crystal; space group; system; theory; result; lab value
HNa2O4P; P2_1; +1% axial strain in the [010] direction; HSE06@PBE; computed Eg 6.80 eV; -
CdSSeSn; P4/mmm; in the unit cell of PbSnSSe; GGA-PBE; lowest Γ-point phonon frequency excluding acoustic modes (imaginary reported as negative) -123.7 1/cm; -
chalcopyrite AgGaTe2; -; -; GGA-PBEsol; "calculated density 6.025 g/cm³; average distance from each atom to its closest neighbor 2.663 angstrom; unit-cell parameter a 6.270 angstrom; c-axis lattice parameter 12.14 angstrom; average Te-site bond length (4 nearest neighbors) 2.687 angstrom"; density = 6.05 g/cm³ (chalcopyrite, X-ray), a = 6.29 Å (chalcopyrite, X-ray diffraction)
ClNi2P; P-4m2; (110)-plane biaxial strain: -0.8%; GGA-PBE; "unit-cell parameter a 3.118 angstrom; c-axis lattice parameter 6.536 angstrom; calculated density 4.804 g/cm³; average distance from each atom to its closest neighbor 2.211 angstrom; min. P–1NN distance 2.161 angstrom; longest center-to-vertex distance in the P coordination polyhedron 2.161 angstrom"; -
Cs5RbBr6; P2/m; on the lattice of Cs5RbI6; WC; me* 0.32 m_e; -
As4CrHf; Cm; -; GGA-PBEsol; ΔHf -0.41 eV/atom; -
FeNi; C2/m; under uniaxial strain of +1.6% in the [001] direction, other dimensions fixed; GGA-PBE; "average distance from each atom to its closest neighbor 2.469 angstrom; min. Ni–1NN distance 2.469 angstrom; longest center-to-vertex distance in the Ni coordination polyhedron 2.602 angstrom"; -
Cu2AsBr; P3m1; +3% uniaxial strain along [11-20], other dimensions held; GGA-PBEsol; "density of states within about 0.2 eV of the Fermi energy 0.361 states/eV per atom; Fermi-surface average of vF 5.024 10⁵ m/s; total energy per atom referenced to zero strain 3.042 meV atom⁻¹; uniaxial stress (+ tensile, − compressive) 1.647 GPa"; -